Computed values

Crystal	Space group	Functional	ΔE<sub>f</sub> [eV atom⁻¹]	observed
Sm2PuN4	Pbam	r²SCAN	-1.50	-
Fe3Co2	I4/mmm	r²SCAN	-0.19	-
C<sub>18</sub>H<sub>9</sub>Cl<sub>3</sub>FeI<sub>2</sub>	No. 2	r2SCAN+rVV10	0.13	-
FeGa4	Im-3m	r²SCAN	-0.08	-
Tb<sub>4</sub>IrIn	No. 216	r²SCAN	-0.68	-
Zr<sub>4</sub>Rh<sub>3</sub>Ir	No. 139	r²SCAN	-0.82	-
RbSnVCl<sub>6</sub>	No. 149	r2SCAN+U+rVV10	-1.52	-
NaY<sub>2</sub>RuO<sub>6</sub>	No. 14	r²SCAN	-2.65	-
Tl<sub>2</sub>HgI<sub>8</sub>	No. 12	r2SCAN+rVV10	-0.28	-
PrCo9Si4	I4/mcm	r²SCAN	-0.38	-
Ca<sub>2</sub>Pt<sub>4</sub>Zn<sub>3</sub>Al	No. 115	r²SCAN	-0.85	-
germanium monoxide (GeO)	No. 87	r2SCAN+rVV10	-1.19	GeO (phase not stated): formation enthalpy = -62.6 kcal/mol (298.15 K, brown form)
Y<sub>4</sub>S<sub>3</sub>	No. 12	r²SCAN	-1.95	-
RhPt3Ge2	Pmc21	r²SCAN	-0.40	-
TiTaMo<sub>4</sub>	No. 65	r²SCAN	-0.17	-
SnClF<sub>3</sub>	No. 148	r2SCAN+rVV10	-2.25	-
CsLiEu<sub>2</sub>O<sub>4</sub>	No. 63	r²SCAN	-2.59	-
KCrCl2F	P4/mmm	r2SCAN+U	-2.12	-
ZnIn<sub>2</sub>SnP<sub>4</sub>	No. 121	r²SCAN	-0.32	-
As<sub>2</sub>TeSe<sub>2</sub>	No. 166	r2SCAN+rVV10	-0.02	-
Cs<sub>4</sub>HBrCl<sub>2</sub>	No. 10	r2SCAN+rVV10	-1.71	-
VCrRh<sub>6</sub>	No. 123	r²SCAN	-0.27	-
YCu<sub>2</sub>P<sub>2</sub>	No. 164	r²SCAN	-0.84	-
Cs<sub>8</sub>Bi<sub>2</sub>Te	No. 71	r2SCAN+rVV10	-0.73	-
BaSr11Al4O16F4	P422	r²SCAN	-3.35	-
BiI3	P-31m	r2SCAN+rVV10	-0.51	BiI3 (R-3): formation enthalpy = -150.7 kJ/mol (298 K)
Co<sub>2</sub>BeGe	No. 225	r²SCAN	-0.18	-
Ba<sub>4</sub>Au<sub>5</sub>Ge<sub>3</sub>	No. 8	r²SCAN	-0.74	-
Fe<sub>2</sub>AsP	No. 26	r²SCAN	-0.23	-
SmRh<sub>3</sub>	No. 194	r²SCAN	-0.58	-
GaTa4Te4S4	F-43m	r2SCAN+rVV10	-0.80	-
RhBiSb	P21/c	r²SCAN	-0.37	-